GeWO5 (space group I4mm) | PW91 (remark: doubtful: it includes the strain energy of another functional's geometry) | heat of formation -1.80 eV atom⁻¹
ordered Sn2CdSe1.5Te1.5 (space group P2/m), under 4 GPa | PBEsol | volume per atom 25.8 Å^3/atom
Nb3Ti2N5 (space group P-6m2), (0001) plane strained biaxially by +1.6% | LDA | near-Fermi-level density of states (DOS, window half-width ≈ 0.2 eV) 0.502 states/eV per atom | elastic strain energy 11.25 meV atom⁻¹ | average in-plane stress (σxx + σyy)/2 (tensile > 0) 11.22 GPa
Sn4Fe9Ba (space group I4/mcm) | PBE | heat of formation 0.02 eV atom⁻¹
Ge3C (space group P-4m2) | PBE | bulk modulus K 92 GPa
ordered Ge1.5Si1.5N4 (space group P-6), (0001) plane strained biaxially by -1.6% | PET-OMat-S (machine-learned potential) | volume per atom 11.3 Å^3/atom
NiMo3 (space group Pm-3m) | EAM (force field) | shear modulus (VRH average) 29.95 GPa | Young's modulus (Voigt–Reuss–Hill average) 82.08 GPa | C11 118.6 GPa | C12 99.12 GPa | C44 60.68 GPa | isotropic Poisson ratio (VRH) 0.370
L12 TiZn3 (space group Pm-3m), on the lattice of VZn3 | PBE | near-Fermi-level density of states (DOS, window half-width ≈ 0.2 eV) 0.754 states/eV per atom | Fermi-surface average of vF 3.692 10⁵ m/s | highest spin magnetic moment among all atomic sites 0.000 Bohr magnetons
WMo3O12, sheet, -1% biaxial strain in its plane | LDA | me* 0.50 m_e
MgGa2Sb2 (space group R-3m) | MACE-MPA-0 (machine-learned potential) | lowest ω_opt(Γ) (< 0 if imaginary) 45.39 cm-1
MoHfCdO6 (space group P312) | LAK | me* 1.44 m_e
ordered In0.75Al0.25N (space group R-3m) | B3LYP+D3(BJ)-ATM | calculated electronic band gap 2.25 eV
AsSI (space group Pnma), (001) plane strained biaxially by +2% | PET-OMat-S+D3(BJ) (machine-learned potential) | elastic strain energy 2.670 meV atom⁻¹ | average in-plane stress (σxx + σyy)/2 (tensile > 0) 0.793 GPa
ordered Sn0.5Si1.5GeC (space group Cm), (010) plane strained biaxially by -1% | GFN1-xTB (tight binding) | volume per atom 15.8 Å^3/atom
ordered Sn2.5Ge0.5C2 (space group R3m), (0001) plane strained biaxially by +1.5% | LDA | near-Fermi-level density of states (DOS, window half-width ≈ 0.2 eV) 0.145 states/eV per atom
Al5Co2 (space group P63/mmc), (0001) plane strained biaxially by +1.6% | PBE | near-Fermi-level density of states (DOS, window half-width ≈ 0.4 eV) 0.293 states/eV per atom
ordered In0.5Ga0.5P0.75Sb0.25 (space group Cmm2), Imm2 ordering | PBE0 | calculated electronic band gap 1.47 eV
ordered In0.2Ga0.8As (space group Imm2), constrained to the InGa4P5 lattice | LDA | calculated electronic band gap 0.92 eV [measured: In0.2Ga0.8As (alloy, F-43m): band gap 1.13 eV (film, 300 K, direct, epitaxial single crystal on (100) GaAs, n = 1e17 to 1e18 cm-3, electroreflectance)]
PbSn3Ga4 (space group I-42m) | PBE+D3 | near-Fermi-level density of states (DOS, window half-width ≈ 0.2 eV) 0.491 states/eV per atom
CsKHCl (space group P4mm) | SevenNet-l3i5 (machine-learned potential) (remark: without LO-TO splitting) | highest phonon wavenumber at q = 0 (without LO–TO splitting) 576 cm-1
CdHgSSe (space group P3m1), +1.6% uniaxial strain along [0001], other dimensions held | MACE-MPA-0 (machine-learned potential) (remark: without LO-TO splitting) | highest phonon wavenumber at q = 0 (without LO–TO splitting) 229 cm-1
GeSi2O6 (space group C222) | PBE0 | calculated Eg^dir 7.463 eV
Ge2Ga2Te5 (space group P-3m1) | rev-vdW-DF2 | volume per atom 27.1 Å^3/atom
4H-Si, +3% biaxial strain in (11-20), no Poisson relaxation | PBEsol | reciprocal of the direction-averaged inverse hole effective mass 0.256 m_e | elastic strain energy 24.69 meV atom⁻¹ | average in-plane stress (σxx + σyy)/2 (tensile > 0) 6.184 GPa [measured: unstrained Si (phase not stated): hole mass 0.16 m_e (smallest effective mass)]
Pd4GeSi (space group Pmc21) | SevenNet-l3i5 (machine-learned potential) (remark: without LO-TO splitting) | highest phonon wavenumber at q = 0 (without LO–TO splitting) 390 cm-1
α-SnO | SevenNet-0 (machine-learned potential) (remark: doubtful: it includes the strain energy of another functional's geometry) | heat of formation -1.31 eV atom⁻¹ [measured: formation enthalpy -1.481 eV/atom (romarchite)]
PbGe3 (space group P-4m2) | WC | volume per atom 27.0 Å^3/atom
VTiO4 (space group Cmmm), under uniaxial strain of +1% in the [001] direction | PBEsol | largest V–ligand distance in the first coordination shell 1.930 Å | average lateral strain -0.324 %
AlIn2Cu3O6 (space group C2/m), (001) plane strained biaxially by +3% | HSE06 | calculated Eg^dir 2.634 eV
NbC (space group P63/mmc), constrained to the NbN lattice | LDA | near-Fermi-level density of states (DOS, window half-width ≈ 0.2 eV) 0.535 states/eV per atom | Fermi-surface average of vF 4.438 10⁵ m/s
rock-salt InN | r²SCAN+SOC | calculated Eg^dir 1.367 eV [measured: InN (wurtzite, P63mc): band gap 0.7 eV (298 K, approximate)]
TiZr6N7 (space group R-3m), (0001) plane strained biaxially by +1.5% | LDA | unit-cell parameter a 3.221 Å | lattice parameter c 53.57 Å | density ρ 7.173 g cm⁻³ | average nearest-neighbor distance 2.248 Å | shortest N–X distance (X in the first shell) 2.183 Å | largest N–ligand distance in the first coordination shell 2.276 Å